According to DFT (r2SCAN), orthorhombic RuZnLaSr₃O₈ [Amm2] has an enthalpy of formation of -2.6 eV per atom.
According to DFT (r2SCAN), CsRb2Ga9 [I-4m2] has an enthalpy of formation of -0.2 eV per atom.
According to r2SCAN+rVV10, tetragonal BiPb₂Eu [P4/mmm] has an enthalpy of formation of -0.5 eV per atom.
At the DFT (r2SCAN) level, hexagonal Cu₆La₂P₃ [P6̄2m] shows an enthalpy of formation of -0.7 eV per atom.
At the DFT (r2SCAN) level, SrAg [Cmcm] shows an enthalpy of formation of -0.3 eV per atom.
At the DFT (r2SCAN) level, orthorhombic Ga₃Cu₂Ba [Cmcm] shows an enthalpy of formation of -0.4 eV per atom.
According to DFT (r2SCAN), La6Co3Ga [P21/m] has an enthalpy of formation of 0.0 eV per atom.
At the DFT (r2SCAN) level, Y5Rh2Pt2 [Cmce] shows an enthalpy of formation of -1.0 eV per atom.
At the DFT (r2SCAN) level, double perovskite NbInCa₂O₆ shows an enthalpy of formation of -2.9 eV per atom.
At the r2SCAN+U level, monoclinic ZnTiVP₃O₁₂ [Cc] shows an enthalpy of formation of -2.6 eV per atom.
At the DFT (r2SCAN) level, rhombohedral RhCr₂N [R3m] shows an enthalpy of formation of -0.4 eV per atom.
According to DFT (r2SCAN), orthorhombic ZnBa₃ [Pnma] has an enthalpy of formation of -0.1 eV per atom.
At the DFT (r2SCAN) level, orthorhombic CrAgO₄ [Cmcm] shows an enthalpy of formation of -1.2 eV per atom.
According to DFT (r2SCAN), tetragonal MnTi₂B₂ [P4/mbm] has an enthalpy of formation of -0.7 eV per atom.
According to DFT (r2SCAN), Zr3Mn2Cu [P4/mmm] has an enthalpy of formation of -0.1 eV per atom.
As measured, PtTe2 (P-3m1) has a formation enthalpy of -14 kcal/mol (298 K). At the r2SCAN+rVV10 level, hexagonal PtTe₂ (platinum ditelluride) [P6₃mc] shows an enthalpy of formation of -0.4 eV per atom.
At the DFT (r2SCAN) level, orthorhombic IrMnCr₂N [Pmm2] shows an enthalpy of formation of -0.4 eV per atom.
According to DFT (r2SCAN), orthorhombic W₃V₁₃ [Amm2] has an enthalpy of formation of 0.0 eV per atom.
At the DFT (r2SCAN) level, rhombohedral Sc₃CeLi₄Se₈ [R3̄m] shows an enthalpy of formation of -1.8 eV per atom.
According to r2SCAN+rVV10, monoclinic AgS₂IO₈ [C2/m] has an enthalpy of formation of -1.0 eV per atom.
According to r2SCAN+U+rVV10, Li4VI6F [Cm] has an enthalpy of formation of -1.3 eV per atom.
At the r2SCAN+U level, Fe3O2F4 [Cmmm] shows an enthalpy of formation of -2.2 eV per atom.
According to r2SCAN+U+rVV10, triclinic TiLi₂KCl₆ [P1̄] has an enthalpy of formation of -2.0 eV per atom.
At the r2SCAN+rVV10 level, triclinic C₁₅H₁₇N₃O [P1̄] shows an enthalpy of formation of -0.1 eV per atom.
At the r2SCAN+rVV10 level, Tl3Pm2TmSe6 [C2/m] shows an enthalpy of formation of -1.6 eV per atom.
At the r2SCAN+U level, monoclinic WSnFeO₆ [C2/c] shows an enthalpy of formation of -1.9 eV per atom.
According to DFT (r2SCAN), tetragonal Ru₅TaZr₂Si₂ [P4/mbm] has an enthalpy of formation of -0.8 eV per atom.
At the DFT (r2SCAN) level, tetragonal Al₈Au₄LaSi [I4/mmm] shows an enthalpy of formation of -0.6 eV per atom.
According to r2SCAN+rVV10, triclinic C₇H₅N₃O₆ [P1̄] has an enthalpy of formation of -0.1 eV per atom.
According to DFT (r2SCAN), La3Pd4Si2 [C2/m] has an enthalpy of formation of -0.9 eV per atom.
According to DFT (r2SCAN), Zr6RhBi2 [P-62m] has an enthalpy of formation of -0.5 eV per atom.
According to r2SCAN+U+rVV10, triclinic MnHgI₃ [P1̄] has an enthalpy of formation of -0.6 eV per atom.